Hf₅S₈ [R-3m], nitrogen-on-sulfur substitution (3-fold site), substitution level 1/16 by DFT (PBEsol) → substitutional energy 0.28 eV
LiMgPdSn (110) surface [F-43m], 6.8 Å slab by r2SCAN+rVV10 → electronic density of states near the Fermi level (within about 0.2 eV) 0.383 states/eV per atom